First-principles data

Compound; Space group; Theory; V/N [Å3/atom]
Co2NiBe2B; Cmcm, no. 63; r²SCAN; 8.1